[r2SCAN meta-GGA] Sn4AgAuPd2 (P-3m1), +1% strain applied along the [0001] axis: calculated band gap = 0.00 eV
[HSE06+D3(BJ)] C14H12O8S4 (P-1), +1% uniaxial strain along [001]: calculated band gap = 1.59 eV
[r2SCAN meta-GGA] Yb4As2O (I4/mmm) (remark: 4f levels left out): orientationally averaged effective hole mass (harmonic average) = 0.425 m_0, median photon energy of the optical transitions = 4.532 eV
[r2SCAN+D3(BJ)] C6H5NS3 (P21/m), at 1 gigapascals: average volume per atom = 12.0 Å3/atom
[rSCAN] hcp Cd, at 3 gigapascals: DOS within ~0.2 eV of EF = 0.246 states/eV per atom
[HSE06+D3(BJ)] 1T-PtSe2 (P-3m1): calculated band gap = 0.00 eV [observed: PtSe2 (1T, P-3m1): band gap 0.62 eV (film, bilayer, scanning tunneling spectroscopy)]
[mBEEF] Sn2Ru3VNb (R3m) (remark: doubtful: it includes the strain energy of another functional's geometry): E_f = -0.38 eV/atom
[SevenNet-0 (machine-learned potential)] WV4C4N (R-3m) (remark: without LO-TO splitting): highest phonon wavenumber at q = 0 (without LO–TO splitting) = 657 1/cm